Calculated properties

| Crystal | Symmetry | System | Functional | Remark | Result |
|---|---|---|---|---|---|
| ordered Ge₀.₁Si₀.₉ | R3m, No. 160 | P_Si (site 4 of 9), 1 out of 36 | DFT (PBE) | - | substitutional energy 0.24 eV |
| face-centered cubic Au | - | - | AM05 | doubtful: the k-mesh, or the interpolation on it, may be too coarse | density of electronic states g(E) within roughly 0.4 eV on either side of the Fermi level 0.342 states/eV per atom |
| ordered In₀.₅Ga₀.₅Se | R3m, No. 160 | two-dimensional (2D) nanosheet, 1L nanosheet | DFT-LDA | doubtful | EA 4.62 eV |
| NbWSi₄ | C2/m, No. 12 | (100) face, thickness t = 8.0 Å | DFT-LDA | - | density of electronic states g(E) within roughly 0.2 eV on either side of the Fermi level 0.580 states/eV per atom |